Calculated properties

AlAsGaP (Cm, monoclinic), ε_[100] = -1.5%, uniaxial | DFT-PBEsol | volume 21.3 Å³/atom